Computed values

HSE06 on r2SCAN geometries gives an H atom (of a hydroxyl; nearest O at 0.972 and 2.37 Å; its O has Ga at 1.96 Å (which has 4 O), In at 2.28 Å (5 O), In at 2.35 Å (5 O)) at interstitial H (charge +1; as a hydroxyl; nearest metals Ga at 2.4 Å, In at 2.7 Å, In at 2.7 Å, Ga at 2.9 Å and Ga at 3.1 Å) in amorphous mixed oxide of indium, gallium and zinc in the atomic proportions 4:1:1 (remark: such values missed their lab check, which had only other elements; a learned potential made the glass) a quadrupole coupling C_Q of ²H of 0.284 MHz and a field-gradient asymmetry η of 0.05.